r2SCAN shifted to the HSE06 gap gives NdY3S6 (space group P21/m) a refractive index at 589 nm in a direction 3° from the a axis of 2.62, a refractive index along the b axis at 589 nm of 2.65 and an index of refraction at 589 nm almost perpendicular to the ab-plane of 2.66.
r2SCAN+U shifted to the HSE06 gap gives Ca2CrWO6 (space group P-1) a refractive index at 589 nm in a direction 36° from the a axis of 2.36, a RI at 589 nm (37° from the c axis) of 2.41 and a real part of the refractive index at 589 nm with the electric field 39° off the b axis of 2.49.
r2SCAN+U shifted to the HSE06 gap predicts that Zn9Mn3(PO4)8 (space group P-1) has a real part of the refractive index at 589 nm with the electric field 51° off the b axis of 1.64, a RI at 589 nm (37° from the c axis) of 1.67 and a refractive index at 589 nm in a direction 31° from the a axis of 1.67.
r2SCAN+rVV10 shifted to the HSE06 gap gives Sm6US12 (space group R-3) a n_⊥c (λ = 589 nm) of 2.80 and a refractive index n_c at 589 nm of 2.73.
r2SCAN shifted to the HSE06 gap predicts that Li4PuO5 (space group I4/m) has a n_⊥c (λ = 589 nm) of 2.15 and a refractive index n_c at 589 nm of 1.99.
r2SCAN shifted to the HSE06 gap gives Sr(BF4)F (space group C2/c) a refractive index along the b axis at 589 nm of 1.30, a RI at 589 nm (29° from the c axis) of 1.30 and a refractive index at 589 nm in a direction 57° from the a axis of 1.32.
r2SCAN shifted to the HSE06 gap gives RbB3O5 (space group P212121) a refractive index along the a axis at 589 nm of 1.50, a refractive index along the b axis at 589 nm of 1.56 and a refractive index n_c at 589 nm of 1.56.
r2SCAN+rVV10 shifted to the HSE06 gap gives Hf2Se3S (space group P-3m1) a n_⊥c (λ = 589 nm) of 4.08 and a refractive index n_c at 589 nm of 3.27.
r2SCAN shifted to the HSE06 gap gives NaH3As2O7 (space group C2/m) a refractive index along the b axis at 589 nm of 1.64, a RI (λ = 589 nm, ⊥ ab plane) of 1.64 and a refractive index along the a axis at 589 nm of 1.66.
r2SCAN+rVV10 shifted to the HSE06 gap gives MgGa2Se4 (space group R-3m) a n_⊥c (λ = 589 nm) of 2.67 and a refractive index n_c at 589 nm of 2.85.
r2SCAN shifted to the HSE06 gap predicts that Ba2PdTeO6 (space group C2/m) has a refractive index along the b axis at 589 nm of 2.13, a refractive index at 589 nm in a direction 3° from the a axis of 2.18 and an index of refraction at 589 nm almost perpendicular to the ab-plane of 2.20.
r2SCAN shifted to the HSE06 gap gives Li10Se4S (space group R-3m) a n_⊥c (λ = 589 nm) of 2.07 and a refractive index n_c at 589 nm of 2.08.